| crystal | symmetry | functional | remark | enthalpy of formation [eV/atom] | experiment |
|---|---|---|---|---|---|
| Sn2PtWS3Se5 | Pm | LDA | doubtful: it includes the strain energy of another functional's geometry | -0.33 | - |
| MgGe2I6 | C2/m | SCAN+rVV10 | - | -0.85 | - |
| Hg$_3$PbMg$_2$Se$_3$Te$_3$ | Cm | PBEsol | - | -0.48 | - |
| Al$_2$AuNb | P4/mmm | optB88-vdW | - | -0.43 | - |
| GaB4P4Sb | Imm2 | r2SCAN+SOC | - | -0.15 | - |
| SnHgAg$_2$S$_2$Se$_2$ | Fmm2 | SCAN | doubtful: it includes the strain energy of another functional's geometry | -0.25 | - |
| Zn$_2$SiGePAs$_3$ | P1 | PET-OMat-S (machine-learned potential) | - | -0.19 | - |
| InAuSb | P4/nmm | HSE06 | doubtful: it includes the strain energy of another functional's geometry | -0.08 | - |
| Ga$_3$InP$_4$ | Pmm2 | WC | doubtful: it includes the strain energy of another functional's geometry | -0.33 | - |
| TlAgS | P4/nmm | vdW-DF2 | - | -0.31 | TlAgS (phase not stated): formation enthalpy -73.3 kJ/mol (298 K, EMF) |
| In4AlP2N3 | Imm2 | SCAN | doubtful: it includes the strain energy of another functional's geometry | -0.21 | - |
| Ti$_4$SiC$_2$As | P$\bar{6}$m2 | PBEsol | - | -0.93 | - |
| Nb2Ta | C2/m | MS1 | - | -0.01 | - |
| Pb4SSeTe2 | R-3m | PET-MAD-S 1.6 (machine-learned potential) | - | -0.59 | - |
| AuAg$_2$ | Immm | HSE06 | doubtful: it includes the strain energy of another functional's geometry | -0.05 | - |
| SnCdAg$_2$S$_4$ | Pm | LDA | - | -0.35 | SnCdAg2S4 (phase not stated): formation enthalpy -383.3 kJ/mol, or -0.4966 eV/atom (298 K) |
| AlSc$_3$N$_4$ | Cmmm | PET-OMAD-S (machine-learned potential) | - | -1.84 | - |
| SnPbZnMgSe$_4$ | P2/m | SevenNet-l3i5 (machine-learned potential) | - | -0.62 | - |
| AlGa$_3$In$_3$As$_7$ | R3m | MACE-MPA-0 (machine-learned potential) | - | -0.30 | - |
| PtBa$_4$ | Pm$\bar{3}$m | r2SCAN+D3(BJ)-ATM | - | -0.40 | - |
| BaHgIn3 | I-4m2 | MACE-MPA-0 (machine-learned potential) | - | -0.37 | - |
| Ag10InSn | C2/m | optB88-vdW | doubtful: it includes the strain energy of another functional's geometry | 0.03 | - |
| AlPt$_2$Lu$_2$ | Immm | optB88-vdW | doubtful: it includes the strain energy of another functional's geometry | -1.18 | - |
| Ga2S2Se | Imm2 | PET-OMAD-S+D3(BJ) (machine-learned potential) | - | -0.69 | - |